Simulation summary

1. B2 rhodium aluminide, -3% biaxial strain in the (110) plane, other dimensions held: HSE03 (remark: without LO-TO splitting) highest-frequency Γ mode without LO–TO splitting 347 cm⁻¹
2. ZrHfIr6 (P4/mmm): PET-MAD-S 1.6 (machine-learned potential) (remark: without LO-TO splitting) highest-frequency Γ mode without LO–TO splitting 217 cm⁻¹